Task: estimate the DFT-PBEsol result for a (100) film of Ba3Al2GeSi (about 11 Å thick (on the ordered crystal's own axes), with Zn for the outermost Al).
Answer: mean nearest-neighbor separation 2.865 Å, distance between the outermost atomic planes 9.297 Å and minimum distance d_min from a substitution site to any atom in the rest of the slab 2.376 Å